First-principles data

With r2SCAN meta-GGA, we obtain for cobalt ditelluride (CoTe2) (Pbcn, no. 60) a formation energy of -0.1 eV per atom. In experiments on CoTe2 (Pnnm), the formation enthalpy is -19.5 kcal/mol, or -0.282 eV/atom (measured at 603-723 K, corrected to 298 K with estimated heat capacity change, emf cell).
Calculations on 2H-tungsten sulfoselenide with optB86b-vdW yield a formation energy of -0.7 eV per atom.
With r2SCAN meta-GGA, we obtain for antiperovskite Mg3AsN (Pm-3m, no. 221) a formation energy of -0.9 eV per atom.
Calculations on Co11Fe (P-3m1, no. 164) with r2SCAN meta-GGA yield a formation energy of 0.0 eV per atom.
Calculations on Cu2CdGeTe2S2 (C2) with r2SCAN meta-GGA yield a formation energy of -0.3 eV per atom.
Calculations on Zr8Hf8C12F9 (P-3m1, no. 164) with r2SCAN meta-GGA yield a formation energy of -1.9 eV per atom.
Calculations on Al3Mo4B4 (Immm, no. 71) with r2SCAN meta-GGA yield a formation energy of -0.4 eV per atom.
Calculations on SrSi4O9 (P321, no. 150) with r2SCAN meta-GGA yield a formation energy of -3.1 eV per atom.